{"formula": "vapor-phase elimination of atomic H from SiH(NH2)2 to give Si(NH2)2", "xc": "r2SCAN-D4//ωB97X-D3(BJ)", "remark": "not checked against measurements", "bond dissociation energy at 0 K [eV]": 1.90}
{"formula": "Ru", "sg": "P63/mmc", "case": "Ti-Ti pair (Ti on Ru's site), 96-site supercell, 2.81 Å apart, on lattice sites 2.65 Å apart, sharing 4 host neighbours", "xc": "r2SCAN", "relaxation volume difference ΔΩ_rel (pair minus sum of isolated defects) [Å^3]": 0.3, "greatest distance moved by a host atom [Å]": 0.03, "q_Bader(Ti) [e]": 1.40, "minimum Ti-Ru distance [Å]": 2.60, "off-centre shift of titanium relative to its lattice site [Å]": 0.08}
{"formula": "decomposition of surface-bound Al(CH3)3F to surface-bound Al(CH3)3 and fluorine adatom on Mo(321)", "xc": "r2SCAN+rVV10//rev-vdW-DF2", "remark": "the same calculation in rev-vdW-DF2 missed its lab check; a bond is so stretched that an adsorbate may be little more than its pieces; only an estimate, as no saddle converged", "intrinsic activation energy of the surface step, from the adsorbed reactant [eV]": 0.36}
{"formula": "H-passivated 2×1 Si(100) surface with each dimer atom capped by a single H", "case": "recoil ejection of Si from the surface, kick along the outward normal to the Si atom, which has 4 Si-Si bonds to the surface and lies 2.61 Å below the highest atom, 1.18 nm² cell at 0 K, one trajectory after a recoil of 12.36 eV", "xc": "r2SCAN molecular dynamics", "potential energy gain after 55.06 fs [eV]": 7.95, "potential energy gain after 67.73 fs [eV]": 9.11, "potential energy gain after 83.13 fs [eV]": 9.96, "potential energy gain after 105.13 fs [eV]": 10.51, "potential energy gain after 140.33 fs [eV]": 11.13}
{"formula": "gaseous ZrCl(OMe)", "case": "name: chloro(methoxo)zirconium", "xc": "CCSD(T)//ωB97X-D3(BJ)", "remark": "not checked against measurements; a ground state's spin is unsure", "AIE [eV]": 6.45, "vertical electron affinity [eV]": 1.02, "electron affinity E(optimized neutral) − E(optimized anion) [eV]": 1.17}
{"formula": "gas-phase reaction MoCl5 + Si(NH2)4 → Mo(NH2)Cl4 + SiCl(NH2)3", "case": "second reactant: a molecular model of an amino group; surface modeled: silicon nitride", "xc": "PW6B95-D3(BJ)//ωB97X-D3(BJ)", "remark": "not checked against measurements", "H(products) − H(reactants) at 298 K [kJ/mol]": -61.5}
{"formula": "ZnTe", "case": "point defect Cr_Zn, in the growth that favours it most, with chemical potentials relative to the elements of 0 eV for Cr and -0.26 eV for Zn", "xc": "r2SCAN+rVV10 with HSE06 band edges", "remark": "not checked against measurements", "E_form at the VBM (q = +1) [eV]": 0.53, "E_form at the VBM (q = 0) [eV]": 0.94, "E_form at the VBM (q = -1) [eV]": 2.20, "E_form (EF at midgap) [eV]": 0.94}
{"formula": "tetragonal P42/nmc ZrO2 with Co substituting 9.38% of the cation sites and charge-compensating vacancies on 4.69% of the O sites", "case": "stress-free, one quasi-random Zr29Co3O61 cell", "xc": "r2SCAN+rVV10", "remark": "not checked against measurements", "theoretical energy band gap (counting any defect levels) [eV]": 1.6}
{"formula": "bare Cu(110) following hydrogen adsorption, 5.6 × 10¹⁴ cm⁻² H added", "case": "0.72 nm² cell", "xc": "r2SCAN+rVV10", "remark": "this method missed its lab check on level shifts", "electron work function [eV]": 4.69, "shift in work function (ΔΦ) caused by the surface modification [eV]": 0.15}
{"formula": "SiH3 on Co/Si-terminated CoSi(100) with 12.8 preadsorbed Si atoms per nm²", "case": "1.17 nm² cell", "xc": "optB88-vdW//rev-vdW-DF2", "remark": "the same calculation in rev-vdW-DF2 missed its lab check on clean surfaces", "formation energy referenced to gas-phase SiH4 and H2 [eV]": -0.52, "change in adsorbate binding energy from the clean surface (positive = weakened, negative = strengthened) [eV]": 0.50}
{"formula": "SiMe3Cl adsorbed on hydroxylated hexagonal La2O3(0001), with 10.0 OH per nm²", "case": "coverage 0.83 per nm², intact", "xc": "r2SCAN+rVV10", "remark": "one of several forms of this termination; the surface is metastable, as it has a lower form; at best metastable, as a reacted form is lower in r2SCAN+rVV10", "adsorbate net charge from Bader analysis [e]": -0.01, "change in vacuum level on adsorption [eV]": -0.19}
{"formula": "bare Co(0001)", "case": "ordered monolayer of the amine C8H19N (R-NH2 → RNH2*, R = octyl), 4.76 molecules per nm², 1 per cell", "xc": "rev-vdW-DF2", "number of tail bonds in the gauche conformation [per cell]": 0, "average number of molecule–surface bonds [per molecule]": 1, "N_ads–Co_surf bond distance [Å]": 2.11}
{"formula": "isolated system of one neutral chlorine atom and one neutral iodine atom", "case": "lowest electronic state found, relative to the separate atoms", "xc": "scalar-relativistic ωB97M-V", "remark": "not checked against measurements", "energy relative to the separated atoms at R = 1.2 Å [eV]": 75.67, "energy relative to the separated atoms at R = 1.3 Å [eV]": 49.90, "energy relative to the separated atoms at R = 1.4 Å [eV]": 32.01, "energy relative to the separated atoms at R = 1.5 Å [eV]": 19.81, "energy relative to the separated atoms at R = 1.6 Å [eV]": 11.62, "energy relative to the separated atoms at R = 1.8 Å [eV]": 2.627}
{"formula": "bare α-Al2O3(0001)", "case": "C atom (in C2H3O2; bonded to 2 O and C) of reacted acetic acid (split into C2H3O2 (on Al) and H (on O)), coverage 0.73 per nm²", "xc": "r2SCAN+rVV10", "remark": "other products may be lower", "shortest C–O bond length [Å]": 1.24, "longest C-O bond distance [Å]": 1.30, "internuclear distance of the carbon-carbon bond [Å]": 1.50, "z coordinate relative to the highest non-hydrogen atom of the slab without adsorbate [Å]": 2.9}
{"formula": "butanal adsorbed on diamond(100)-(2×1), with one H on each dimer atom", "case": "coverage 0.99 per nm², intact", "xc": "RPBE-D3//r2SCAN+rVV10", "remark": "not checked against measurements", "E_slab+ads − E_slab − E_ads,free [eV]": -0.39}
{"formula": "gaseous Pt(CH2CHCH2)2", "xc": "PBE0-D3(BJ)", "shortest bond length from the central Pt to a ligand C atom [Å]": 2.100, "longest Pt-C bond length from the central atom to a ligand [Å]": 2.152, "q_IAO(Pt) of the central atom [e]": 0.67, "partial atomic charge of the central Pt by Bader partitioning [e]": 0.30}
{"formula": "Ir(111) with one fcc-bound O atom per four top-layer Ir atoms (2×2 periodicity)", "case": "O atom (bonded to 2 H, and to Ir of the surface) of intact adsorbed H2O, coverage 0.98 per nm²", "xc": "PBEsol ΔSCF on r2SCAN+rVV10 geometries", "remark": "not checked against measurements", "XPS chemical shift of O 1s vs. O bonded to 2 H in H2O(g) (adsorbate-free surface work function added) [eV]": -0.75}
{"formula": "H-loss channel forming PO⁻ in DEA to gaseous P(O)H", "xc": "B2GP-PLYP-D3(BJ)//ωB97X-D3(BJ)", "remark": "not checked against measurements", "thermochemical reaction threshold ΔE(0 K) [eV]": 1.62}
{"formula": "isolated system of one neutral carbon atom and one neutral barium atom", "case": "lowest electronic state found, relative to the separate atoms", "xc": "scalar-relativistic r2SCAN", "remark": "not checked against measurements", "energy relative to the separated atoms at R = 0.45 Å [eV]": 940.1, "energy relative to the separated atoms at R = 0.5 Å [eV]": 698.3, "energy relative to the separated atoms at R = 0.6 Å [eV]": 401.0, "energy relative to the separated atoms at R = 0.7 Å [eV]": 244.2, "energy relative to the separated atoms at R = 0.8 Å [eV]": 154.9, "energy relative to the separated atoms at R = 0.9 Å [eV]": 99.05}
{"formula": "Al", "case": "diffusion of Al-site Si via Al vacancies, path: the lowest for long-range travel", "xc": "PBEsol", "remark": "a rival form or path lies close; this method missed its lab check", "migration energy Em at ΔV/V0 = -1.5% (hydrostatic) [eV]": 0.571, "migration energy Em at ΔV/V0 = +1.5% (hydrostatic) [eV]": 0.523, "migration energy at -2% biaxial strain in the (111) plane for the most favorable orientation [eV]": 0.551, "migration energy at +2% biaxial strain in the (111) plane for the most favorable orientation [eV]": 0.486, "lowest migration barrier over all orientations with uniaxial stress along [100] giving -1% strain [eV]": 0.541, "lowest migration barrier over all orientations with uniaxial stress along [100] giving +1% strain [eV]": 0.513}
{"formula": "transition state of the gas-phase oxidative addition Ru(PhEt) + CH3OH → RuH(CH3O)(PhEt)", "case": "triplet path; PhEt: ethylbenzene", "xc": "ωB97X-D3(BJ)", "magnitude of the imaginary wavenumber [cm⁻¹]": 1279, "overall charge on the first reactant's atoms by Hirshfeld (stockholder) partitioning [e]": 0.16, "total spin population on the atoms of the first reactant": 1.65}
{"formula": "3C-SiC", "sg": "F-43m, no. 216", "case": "point defect N_C", "measured": "SiC (3C, F-43m): defect level below the conduction band 0.048 eV (for N, donor, C site, Hall effect), defect level below the conduction band 55 meV, or 0.055 eV (for N, donor, C site)", "xc": "r2SCAN with HSE06 band edges + a hydrogenic model with r2SCAN's band mass", "remark": "this method missed its lab check", "(+/0) CTL above the VBM [eV]": 2.19, "(+/0) CTL below the CBM [eV]": 0.04}
{"formula": "non-crystalline In–Ga–Zn oxide with [In]:[Ga]:[Zn] = 1:1:2", "case": "O atom (bonded to 2 In and 2 Zn at 1.93 to 2.24 Å), defect-free, quenched sample 5", "xc": "HSE06 on r2SCAN geometries", "remark": "such values missed their lab check; a learned potential made the glass", "¹⁷O quadrupolar coupling constant C_Q [MHz]": 2.37}
{"formula": "N vacancy with added O near the interface of SiO2 on Si3N4", "case": "1.1 Å into the amorphous SiO2 from interface 1", "xc": "HSE06", "remark": "one site in one model; this method missed its lab check", "A_iso(29Si) of the atom with the highest spin population, q = 0 [MHz]": -965.4}
{"formula": "polar orthorhombic (Pca21) HfO2 with Y on 12.5% of the cation sites and Ta on 12.5% of the cation sites", "case": "stress-free, one quasi-random Hf24Y4Ta4O64 cell", "xc": "HSE06", "tr(ε^S)/3 (static, relative)": 22.6, "ε11^S (static, a = long axis)": 19.6, "ε22^S (static)": 24.7, "static dielectric constant along the polar c axis at fixed strain": 23.5}
{"formula": "YCu2Si2", "sg": "I4/mmm", "case": "r2SCAN structure", "xc": "PBEsol", "(ρ₀λ)_a, constant mean free path [×10⁻¹⁶ Ω m²]": 16.8, "c-axis ρ₀λ figure of merit in the constant-mean-free-path approximation [×10⁻¹⁶ Ω m²]": 13.6, "resistivity × mean free path (constant MFP, based on direction-averaged conductivity) [×10⁻¹⁶ Ω m²]": 15.6}
{"formula": "vacant O site near the boundary between non-crystalline HfO2 and non-crystalline SiO2", "case": "0.3 Å into the amorphous HfO2 from interface 1, at a site bonded to 1 Hf + 1 Si", "xc": "HSE06", "remark": "one site in one model", "total spin magnetization in charge state +1 [Bohr magnetons]": 1, "smallest Si-Hf spacing across the vacancy for defect charge +1 [Å]": 3.29, "Hirshfeld spin moment of the Si atom carrying the most spin, charge state +1 [Bohr magnetons]": 0.51}
{"formula": "β-Si3N4", "sg": "P6_3/m, no. 176", "case": "(Ti_Si–H_i) defect complex, charge -1, Cs symmetry, local vibrational mode: the 5th highest of 8, mostly of atoms other than the defect's H", "xc": "r2SCAN", "remark": "may lie within the host's longitudinal optical band", "mode kinetic energy fraction on N at 2.06 Å from the defect H atom (higher value of 2 such neighbors)": 0.29, "proportion of the vibrational mode's kinetic energy carried by an N neighbour 2.06 Å away from the H of the defect (lesser share of 2 such neighbours)": 0.29, "higher of the kinetic energy distribution (KED) fractions for the 2 silicon atoms 1.78 Å from the defect's hydrogen": 0.04, "fraction of the mode's kinetic energy localized on the defect's H atom": 0.03, "fraction of the mode's kinetic energy on a Si atom 1.78 Å from the defect's H atom (smaller fraction of 2 such atoms)": 0.03}
{"formula": "O adatom on the mixed Al/Sc-terminated Al3Sc(111) surface", "case": "the most weakly bound atom of an adsorbed layer of 10.3 O atoms/nm² (9 per cell), with the others left on the surface, most stable site", "xc": "rev-vdW-DF2", "remark": "the layer reconstructs the surface, and other reconstructions may be lower", "perpendicular height of oxygen measured from the outermost atoms of the clean surface [Å]": -0.19, "nearest O–Al separation [Å]": 1.81, "minimum separation between this O and the remaining O adatoms [Å]": 2.45, "partial charge on O from Bader analysis [e]": -1.71}
{"formula": "wurtzite GaN with 12.5% Ca and 12.5% Sn on the cation sublattice", "case": "stress-free, one quasi-random Ga36Ca6Sn6N48 cell", "xc": "LDA", "remark": "the same calculation in r2SCAN+rVV10 missed its lab check", "high-frequency dielectric constant perpendicular to the c axis": 6.32, "extraordinary component of the high-frequency dielectric tensor, E ∥ c": 6.53}
{"formula": "am-InGaZnO4", "case": "O atom (bonded to 3 In and 1 Zn; 3.17 Å from the defect) at an O vacancy holding one H (charge -1; as H on metal; the missing O was bonded to 1 Ga and 3 Zn; nearest metals Zn at 1.8 Å, Zn at 1.9 Å, Zn at 2.0 Å, Ga at 3.0 Å and In at 3.3 Å)", "xc": "r2SCAN", "remark": "such values missed their lab check; a learned potential made the glass; it may ionize in a larger cell; metals trap two of the electrons, and in HSE06 such forms are almost never as stable as charge +1", "¹⁷O quadrupolar coupling constant C_Q [MHz]": -3.23, "ηQ": 0.26}
{"formula": "gaseous SiCl4", "case": "name: silicon tetrachloride", "xc": "ωB97M-V//ωB97X-D3(BJ)", "Cl 3p character of the excess-electron orbital in the relaxed anion [%]": 42, "Si 3s character of the excess-electron orbital in the relaxed anion [%]": 31, "Si 3p character of the excess-electron orbital in the relaxed anion [%]": 21, "share of the attached electron's orbital in the relaxed anion not accounted for by the isolated atoms' occupied shells [%]": 5, "rms radius of the anion orbital holding the extra electron after geometry relaxation [Å]": 2.1}